Simulation summary

Formula  System  Method  Remark  Infrared intensity per cell for polarization perpendicular to the surface [km/mol]
otherwise H-covered Si(001)-2×1  band of the bend of CH bonded to C and Si (the 3rd highest in wavenumber of 3 such; one mode per cell) at the reacting site after the step C2H2(g) → C2H2* (at the two atoms of one dimer (bare Si and bare Si)), 2.4 nm² cell  r²SCAN+rVV10  not checked against measurements; this method's intensities are noisy on Si and Ge, and weak ones by twofold or more; the product may have lower forms  0.3